Simulation summary

transition-state theory on rev-vdW-DF2//r2SCAN+rVV10 predicts that the reaction O-H* + Ru(EtCp)2 → O-Ru(EtCp)* + EtCpH (Ru(EtCp)2 = bis(ethylcyclopentadienyl)ruthenium) at a full inhibitor layer of (dimethylamino)trimethylsilane (bound by SiMe3(NMe2) + H* → SiC3H9* + C2H7N; 2.8 per nm²), less one molecule per cell, on amorphous SiO2 with 4.1 OH per nm² (1.45 nm² cell, gas at 10 Pa) (remark: not checked against measurements; one patch of a glass that a learned potential made; the slab has a lower form; with estimated vibrations) has an Arrhenius activation energy of the surface reaction starting from the adsorbed state at 250 °C of 2.53 eV, a lg(k/s⁻¹) for the reaction starting from the adsorbed state, 250 °C of -13.3, a log10(k_rev/s⁻¹) at 250 °C of 3.1, a −k_B d ln k_des/d(1/T) of the gaseous product at 250 °C of 1.15 eV, a log10 of the desorption rate constant of the gaseous product in s⁻¹ at 250 °C of 6.6 and a decadic logarithm of the reaction probability per incident molecule at 250 °C of -26.0.
transition-state theory on r2SCAN+rVV10 gives the reaction RuCpEt(CO)2 → C9H9O2Ru* + H* (by C-H scission; RuCpEt(CO)2 = dicarbonyl(cyclopentadienyl)(ethyl)ruthenium) at a full inhibitor layer of aniline (bound by aniline → C6H6N* + ½ H2; 1.9 per nm²) on bare Ru(0001) (1.57 nm² cell, gas at 10 Pa) (remark: not checked against measurements; a higher saddle may lie on the way; an unconfirmed saddle; with estimated vibrations) an Arrhenius activation energy of the surface reaction starting from the adsorbed state at 250 °C of 0.41 eV, a log₁₀ of the Arrhenius prefactor for the surface reaction starting from the adsorbed state, in s⁻¹, at 250 °C of 13.0, a lg(k/s⁻¹) for the reaction starting from the adsorbed state, 250 °C of 9.0, a log10(k_rev/s⁻¹) at 250 °C of 6.8 and a decadic logarithm of the reaction probability per incident molecule at 250 °C of 0.0.
transition-state theory on rev-vdW-DF2//r2SCAN+rVV10 predicts that the reaction HfCp(NMe2)3 → C11H22HfN3* + H* (by C-H scission; HfCp(NMe2)3 = (cyclopentadienyl)tris(dimethylamido)hafnium) at a full inhibitor layer of hexanethiol (bound by HexSH → C6H13S* + ½ H2; 6.1 per nm²), less one molecule per cell, on bare W(110) (1.48 nm² cell, gas at 10 Pa) (remark: not checked against measurements; from a constrained structure, not a true saddle; the inhibitors move aside, over an unknown barrier; the reference layer relaxed to a lower form; with estimated vibrations) has an Arrhenius activation energy of the surface reaction starting from the adsorbed state at 250 °C of 5.91 eV, a lg(k/s⁻¹) for the reaction starting from the adsorbed state, 250 °C of -48.7 and a decadic logarithm of the reaction probability per incident molecule at 250 °C of -62.3.
transition-state theory on optB88-vdW//r2SCAN+rVV10 gives the reaction Hf(NEtMe)4 → HfC12H32N4(H)* (in which the surface's O-H bond parts, with what it took from the surface in brackets; Hf(NEtMe)4 = tetrakis(ethylmethylamido)hafnium) at a full inhibitor layer of (dimethylamino)trimethylsilane (bound by SiMe3(NMe2) + H* → SiC3H9* + C2H7N; 2.5 per nm²) on a-HfO2 (6.7 OH/nm²) (at a gas pressure of 10 Pa, in a 1.19 nm² simulation cell) (remark: not checked against measurements; an unconfirmed saddle; one patch of a glass that a learned potential made; with estimated vibrations) an Arrhenius activation energy of the surface reaction starting from the adsorbed state at 250 °C of 0.62 eV, a lg(k/s⁻¹) for the reaction starting from the adsorbed state, 250 °C of 6.5 and a log10 of the site-normalised forward rate (s⁻¹) at 250 °C, reverse step neglected of 1.7.
transition-state theory on optB88-vdW//r2SCAN+rVV10 gives the reaction [C6H5S]* + MoO2Cl2 → Cl* + [C6H5S]MoO2Cl at a full inhibitor layer of benzenethiol (bound by PhSH + OH* → C6H5S* + H2O; 2.7 per nm²) on a-Al2O3 (7.2 OH/nm²) (at a gas pressure of 10 Pa, in a 1.11 nm² simulation cell) (remark: not checked against measurements; from a constrained structure, not a true saddle; one patch of a glass that a learned potential made; the slab has a lower form; with estimated vibrations) an Arrhenius activation energy of the surface reaction starting from the adsorbed state at 400 °C of 0.28 eV, a lg(k/s⁻¹) for the reaction starting from the adsorbed state, 400 °C of 11.1, a log10(k_rev/s⁻¹) at 400 °C of 9.3 and a decadic logarithm of the reaction probability per incident molecule at 400 °C of 0.0.
transition-state theory on optB88-vdW//r2SCAN+rVV10 predicts that the reaction [C4H10O3Si]H* + MoO2Cl2 → [C4H10O3Si]MoOCl2(OH)* at a full inhibitor layer of butyltrihydroxysilane (bound by Si(nBu)(OH)3 → SiC4H11O3* + ½ H2; 5.6 per nm²), less one molecule per cell, on bare TiN(100) (1.78 nm² cell, gas at 10 Pa) (remark: not checked against measurements; from a constrained structure, not a true saddle; the rate leaves out the wait in a deeper state, so may be far too fast; the top may be a constrained point on the way into the layer; with estimated vibrations) has an Arrhenius activation energy of the surface reaction starting from the adsorbed state at 400 °C of 0.75 eV, a lg(k/s⁻¹) for the reaction starting from the adsorbed state, 400 °C of 9.2, a log10(k_rev/s⁻¹) at 400 °C of 5.1 and a log10 of the site-normalised forward rate (s⁻¹) at 400 °C, reverse step neglected of 1.5.
transition-state theory on ωB97M-V//r2SCAN+rVV10 predicts that the reaction N-H* + SiH3(NiPr2) → N-SiH3* + HNiPr2 (SiH3(NiPr2) = (diisopropylamino)silane) on NH2/NH-terminated amorphous Si3N4 (4.3 NH2/nm², 4.3 NH/nm²) (at a gas pressure of 10 Pa, in a 1.16 nm² simulation cell) (remark: r2SCAN+rVV10 missed its lab check on sticking probabilities; a lower path may exist; its edge-sharing tetrahedra may be unusually reactive; one patch of a glass that a learned potential made; the slab has a lower form) has an Arrhenius activation energy of the surface reaction starting from the adsorbed state at 250 °C of 1.25 eV, a lg(k/s⁻¹) for the reaction starting from the adsorbed state, 250 °C of -0.6, a log10(k_rev/s⁻¹) at 250 °C of -3.1 and a decadic logarithm of the reaction probability per incident molecule at 250 °C of -11.9.
transition-state theory on optB88-vdW//r2SCAN+rVV10 predicts that the reaction O-H* + Ru(EtCp)2 → O-Ru(EtCp)* + EtCpH (Ru(EtCp)2 = bis(ethylcyclopentadienyl)ruthenium) on amorphous InGaZnO4 with 6.9 OH per nm² (1.16 nm² cell, gas at 10 Pa) (remark: r2SCAN+rVV10 missed its lab check on sticking probabilities; crowded by its periodic images; one patch of a glass that a learned potential made; the slab has a lower form) has an Arrhenius activation energy of the surface reaction starting from the adsorbed state at 250 °C of 1.67 eV and a lg(k/s⁻¹) for the reaction starting from the adsorbed state, 250 °C of -3.8.
transition-state theory on rev-vdW-DF2//r2SCAN+rVV10 predicts that the reaction [C8H17S]* + MoCl5 → Cl* + [C8H17S]MoCl4* at a full inhibitor layer of 1-octanethiol (bound by OctSH → C8H17S* + ½ H2; 5.9 per nm²) on clean Mo(110) (at a gas pressure of 10 Pa, in a 1.54 nm² simulation cell) (remark: not checked against measurements; from a constrained structure, not a true saddle; the adsorbed precursor is ionized, so this holds only at about one per cell; the top may be a constrained point on the way into the layer; with estimated vibrations) has an Arrhenius activation energy of the surface reaction starting from the adsorbed state at 400 °C of 3.22 eV and a lg(k/s⁻¹) for the reaction starting from the adsorbed state, 400 °C of -11.7.
transition-state theory on r2SCAN+rVV10 gives the reaction [C6H4N3]* + Ru(tmm)(CO)3 → [C6H4N3]Ru(tmm)(CO)2* + CO (Ru(tmm)(CO)3 = tricarbonyl(trimethylenemethane)ruthenium) at a full inhibitor layer of benzotriazole (bound by benzotriazole → C6H4N3* + ½ H2; 4.7 per nm²), less one molecule per cell, on clean Cu(111) (at a gas pressure of 10 Pa, in a 1.48 nm² simulation cell) (remark: not checked against measurements; with estimated vibrations) an Arrhenius activation energy of the surface reaction starting from the adsorbed state at 250 °C of 1.90 eV, a log₁₀ of the Arrhenius prefactor for the surface reaction starting from the adsorbed state, in s⁻¹, at 250 °C of 13.0, a lg(k/s⁻¹) for the reaction starting from the adsorbed state, 250 °C of -5.2, a log10(k_rev/s⁻¹) at 250 °C of 1.5, a −k_B d ln k_des/d(1/T) of the gaseous product at 250 °C of 1.01 eV and a log10 of the prefactor of desorption of the gaseous product in s⁻¹ at 250 °C of 14.0.
transition-state theory on optB88-vdW//r2SCAN+rVV10 gives the reaction [C4H9O3P]H* + Ru(EtCp)2 → [C4H9O3P]Ru(EtCp)* + EtCpH (Ru(EtCp)2 = bis(ethylcyclopentadienyl)ruthenium) at a full inhibitor layer of butylphosphonic acid (bound by BuPO3H2 + OH* → PC4H10O3* + H2O; 4.7 per nm²), less one molecule per cell, on a-Ta2O5 (4.7 OH/nm²) (at a gas pressure of 10 Pa, in a 1.27 nm² simulation cell) (remark: not checked against measurements; from a constrained structure, not a true saddle; one patch of a glass that a learned potential made; the reference layer relaxed to a lower form; the slab has a lower form; with estimated vibrations) an Arrhenius activation energy of the surface reaction starting from the adsorbed state at 250 °C of 0.92 eV, a lg(k/s⁻¹) for the reaction starting from the adsorbed state, 250 °C of 3.2, a log10(k_rev/s⁻¹) at 250 °C of 12.8 and a decadic logarithm of the reaction probability per incident molecule at 250 °C of -15.1.